Formula	Case	Functional	Remark	Vacancy migration energy by exchange with an adjacent W atom [eV]
tungsten vacancy in amorphous W2C	mean of the per-site values	DFT-r2SCAN	not checked against measurements; a learned potential made the glass; sites were chosen for an easy hop of the host's atom	0.84
a vacancy of W in amorphous W50Si20N30	mean over sites	PBEsol on r²SCAN geometries	not checked against measurements; a learned potential made the glass; sites were chosen for an easy hop of the host's atom	1.26
tungsten vacancy in amorphous Ta40W35Si25	mean of the per-site values	RPBE on r²SCAN geometries	not checked against measurements; a learned potential made the glass; only 2 sites gave a value; sites were chosen for an easy hop of the host's atom	1.42